Simulation summary

HSE06 run on NaZn3GaS5 [P213] finished: computed band-gap energy = 3.33 eV
G0W0 from r2SCAN (with r2SCAN's spin-orbit coupling added) run on Li₃Zn₂Be₂Al₃S₁₀ [P1, #1] finished: minimum vertical band gap from one-shot GW with spin-orbit coupling = 5.45 eV, computed direct QP gap minus fundamental QP gap (G_0W_0, SOC included) = 0.00 eV
HSE06+D3 run on Cs₃AsSe₃ [P2₁3, #198] finished: ΔE_f = -1.06 eV atom⁻¹
r2SCAN run on La₁₇ScZn₁₈Si₁₈ [P6̄m2, #187] finished: incompressibility = 79 GPa
r2SCAN run on ScCoGa (101) surface [Pnma, #62] (remark: on (101), next to Co, Ga and Sc) finished: DFT-r2SCAN reaction barrier for N₂ dissociation from the adsorbed molecular precursor = 0.76 eV
r2SCAN run on Zn₃CoSe₄ (114) surface [P4̄m2, #115] finished: E_vac − E_VBM = 5.74 eV
r2SCAN run on ZrRuB (210) surface [Pmma, #51] finished: E_surf = 2.85 J/m2
r2SCAN run on DyCuO₂ [P6₃/mmc, #194] (remark: 4f levels left out) finished: computed band-gap energy = 2.98 eV
DD-r2SCANH with spin-orbit coupling run on Tl₂Al(BO₃)₃ [C2/c, #15] finished: computed band-gap energy = 4.35 eV
HSE06 run on CaMgPI [P-3m1] finished: volume = 29.6 A^3/atom
the study of doping limits (r2SCAN, against HSE06's band edges) run on In₆MoO₁₂ [R3̄, #148] finished: p-type Fermi level limit above E_v = 2.30 eV, n-type pinning energy below the CBM = 0.21 eV
r2SCAN+rVV10 run on MoZn₄In₈Sn₃Sb₁₅O [Pm, #6] (remark: the magnetic order is undecided) finished: net spin moment = 0.00 μB/atom
r2SCAN run on NaCa14B5N15 [P4/m] finished: ΔE_f = -1.19 eV atom⁻¹
r2SCAN run on BaLaZr₂AsO₅ (110) surface [P4/nmm, #129] (remark: may be polar) finished: E_surf = 1.20 J/m2
r2SCAN run on HfTa₂C₃ [Immm, #71], dilute-limit Cu incorporation finished: dissolution energy of copper = 2.95 eV, heat of solution of copper at its solubility limit = 2.95 eV, Cu impurity relaxation volume Ω_rel = 8.5 Å^3, ΔH_sol(saturation) − ΔH_sol(elemental reference) = 0.00 eV
HSE06 run on SnSO₄ [I4₁/amd, #141] finished: computed band-gap energy = 5.24 eV